Simulation summary

Q: What does DFT-r2SCAN give for Au incorporated on the Pd sublattice (AuPd) (14-fold site) in orthorhombic Pd3B [Pnma, no. 62] (1 in 24)?
A: The lattice constant a is 5.488 Å, the lattice constant b is 7.652 Å, the lattice constant c is 4.874 Å, the mean distance from the doped site to its 2 nearest neighbours is 2.269 Å and the change in volume per atom is 0.642 %.

Q: What does HSE06+BSE give for a two-dimensional structure of triclinic InSrBF6 [P1, no. 1] (1 layer)?
A: The binding energy of the lowest direct exciton is 2.227 eV and the energy of the lowest bright exciton is 2.159 eV.

Task: estimate the DFT-PBEsol result for a (100)-oriented surface of orthorhombic Al2In3PAs4 [Imm2, no. 44] (6.2 Å film).
Answer: ionization energy 5.08 eV

Q: What does r2SCAN+D3(BJ)-ATM give for Y incorporated on the In sublattice (YIn) in wolframite-type indium tantalate (1 in 4)?
A: The substitution energy is -5.35 eV.

Q: What does DFT-PBEsol give for the (110) surface of Zr4NbPd3 [P4/mmm] (4.8 Å film)?
A: The density of states within about 0.2 eV of the Fermi level is 1.318 states/eV per atom.

Task: estimate the DFT-r2SCAN result for a neutral O vacancy (site 1 of 3) in HfSi2O6 [C2/c] (36-atom cell).
Answer: calculated widest gap near the Fermi level 3.833 eV and calculated gap between filled and empty levels 3.833 eV

Q: What does r2SCAN+SOC give for BaW4O12 [Im-3m]?
A: The density of states within about 0.4 eV of the Fermi level is 0.164 states/eV per atom.

Q: What does DFT-PBEsol give for Ag incorporated on the Cu sublattice (AgCu) in tetragonal AlCuIrRu [P4mm, no. 99] (1 in 8)?
A: The substitution energy is 0.76 eV.

Task: estimate the DFT-r2SCAN result for F incorporated on the O sublattice (FO) (next to 1 Ga and 2 Ta) in orthorhombic gallium tantalate (GaTaO4) [Cmmm, no. 65] (1 in 16).
Answer: substitution energy 0.29 eV

Q: What does DFT-PBEsol give for VIrGa [P-62m]?
A: The elastic constant C33 is 405.5 GPa, the elastic constant C44 is 83.65 GPa, the Poisson's ratio (Hill average) is 0.312, the longitudinal speed of sound in a polycrystal is 5.415 km/s, the transverse speed of sound in a polycrystal is 2.829 km/s and the elastic Debye temperature is 393.1 K.

Q: What does DFT-r2SCAN give for a neutral In-site vacancy (VIn) in orthorhombic AlInCu2O4 [Pmma, no. 51] (32-atom cell, from the pure elements)?
A: The defect formation energy is 5.75 eV.

Task: estimate the rVV10 result for a two-dimensional structure of monoclinic Bi2ScSbSe6 [Cm, no. 8] (2 layers).
Answer: cleavage energy 0.41 J/m2

Task: estimate the DFT-r2SCAN result for a (100)-oriented surface of orthorhombic Ga3ZnY4 [Imm2, no. 44] (6.0 Å film).
Answer: surface energy 1.29 J/m2

Q: What does DFT-PBEsol give for tetragonal Fe6GeSi [P4/mmm, no. 123]?
A: The lattice constant a is 3.557 Å and the lattice constant c is 7.093 Å.

Q: What does PET-OMat-S (machine-learned potential) give for rhombohedral Cu3Ag5 [R-3m, no. 166]?
A: The shear modulus (Hill average) is 26.55 GPa, the Young's modulus (Hill average) is 73.45 GPa, the elastic constant C11 is 150.5 GPa, the elastic constant C12 is 87.15 GPa, the elastic constant C13 is 77.36 GPa and the elastic constant C33 is 157.9 GPa.

Q: What does DFT-PBEsol give for a neutral Co vacancy (site 2 of 3) in IrCo5Al2 [Amm2] (32-atom cell)?
A: The density of states within about 0.4 eV of the Fermi level is 1.266 states/eV per atom, the spin polarisation near the Fermi level is -57.33 %, the net spin moment of the cell is 26.61 μB and the largest spin moment on one atom is 1.497 μB.

Task: estimate the TASK result for a neutral H-site vacancy (VH) in a sheet of H2Cd2O3 (28-atom cell).
Answer: net spin moment of the cell 1 μB and largest spin moment on one atom 0.443 μB

Task: estimate the DFT-r2SCAN result for a neutral Ni-site vacancy (VNi) (3-fold site) in monoclinic Ni2Ti2HfSi3 [Pm, no. 6] (32-atom cell).
Answer: mean outward shift of the defect site's first shell of neighbours -0.150 Å and largest shift of a host atom 0.548 Å

Task: estimate the DFT-r2SCAN result for neutral H in an interstitial position (H(i)) in trigonal PtNaRbF6 [P312, no. 149] (27-atom cell, from the pure elements).
Answer: defect formation energy 0.13 eV

Task: estimate the DFT-r2SCAN result for Si incorporated on the As sublattice (SiAs) in monoclinic SnAgAsTe3 [P21/m, no. 11] (25% Si).
Answer: lattice constant a 8.760 Å, lattice constant b 4.145 Å, lattice constant c 9.860 Å, mean distance from the doped site to its 6 nearest neighbours 2.970 Å and change in volume per atom -1.189 %

Task: estimate the DFT-r2SCAN result for tetragonal PdTi2Si2 [P4/mbm, no. 127].
Answer: lattice constant a 6.237 Å and lattice constant c 3.781 Å

Task: estimate the HSEsol result for AlB2-type tantalum diboride [P6/mmm, no. 191].
Answer: density of states within about 0.4 eV of the Fermi level 0.262 states/eV per atom

Task: estimate the optB88-vdW result for Ca substituting for La (site 2 of 2) in La5GaTe8 [I-4] (1 in 10) (remark: doubtful: it includes the strain energy of another functional's geometry).
Answer: substitution energy 1.10 eV

Q: What does DFT-PBEsol give for a neutral Co antisite on the Ni site (CoNi) (next to 4 Cu and 8 Ni) in tetragonal CuNiCo [P4mm, no. 99] (54-atom cell, from the pure elements)?
A: The defect formation energy is 0.23 eV.